Task: estimate the r²SCAN result for Rh2IrPt6 [P-1].
Answer: V_zz(Rh) 0.30 ×10²¹ V/m² and asymmetry parameter of the electric field gradient at Rh 0.58

Task: estimate the r²SCAN result for Ba3Sn2Ge2 [Immm].
Answer: ε′(633 nm) 8.9 and ε″(633 nm) 8.6